First-principles data

1. tungsten niobium carbide W₂NbC₃ (P3̄m1): r2SCAN+D3(BJ) density of states at the Fermi level 0.407 states/eV per atom
2. ordered FeSe₀.₇₅Te₀.₂₅ (Pmm2), biaxial ε∥ = +2%, (001) plane: AM05 density of states at the Fermi level 1.119 states/eV per atom, spin polarisation near the Fermi level -40.20 %, maximum local spin moment 2.131 μ_B
3. PtAsCu₆ (Fm3̄m), with the lattice vectors of PdPtCu₆: r²SCAN density of states at the Fermi level 0.341 states/eV per atom
4. rutile PtO2 (P42/mnm): optB86b-vdW density of states at the Fermi level 0.501 states/eV per atom
5. intermetallic Ni₂Ag₃Cu₂Ga (Pmmm): LDA density of states at the Fermi level 0.312 states/eV per atom
6. ordered Ba₀.₅Ca₀.₅NbO₃ (P4/mmm): r²SCAN density of states at the Fermi level 0.263 states/eV per atom
7. BaSi (Cmcm), on the lattice of BaGe: GGA-PBEsol density of states at the Fermi level 0.291 states/eV per atom
8. Ni4Co4CN (P4/mmm): GGA-PBEsol density of states at the Fermi level 1.563 states/eV per atom, spin polarisation near the Fermi level -75.46 %
9. rock-salt hafnium mononitride: GGA-PBE density of states at the Fermi level 0.318 states/eV per atom, mean magnitude of the group velocity on the Fermi surface 10.60 10⁵ m/s
10. SnSSe (P6₃mc), with the lattice vectors of WSSe: LDA+SOC density of states at the Fermi level 0.547 states/eV per atom
11. InTlNP (R3m), pressure: 3 GPa: GGA-PBE density of states at the Fermi level 0.188 states/eV per atom
12. tantalum zirconium silicide TaZrSi₂ (R3̄m), biaxial ε∥ = +2%, (0001) plane: PW91 density of states at the Fermi level 0.585 states/eV per atom, total energy per atom referenced to zero strain 5.160 meV/atom, direction-averaged in-plane stress σip (positive for tension) 2.249 GPa